Calculated properties

G0W0@ωB97X-D3(BJ)//ωB97X-D3(BJ) gives gaseous BMe2(NSi2H6) (name: (disilylamino)dimethylborane) (remark: not checked against measurements) a binding energy of the occupied level numbered 15 from the HOMO, degenerate sets counted once of 22.2 eV, a binding energy of the occupied level numbered 16 from the HOMO, degenerate sets counted once of 22.9 eV and a binding energy of the occupied level numbered 17 from the HOMO, degenerate sets counted once of 26.2 eV.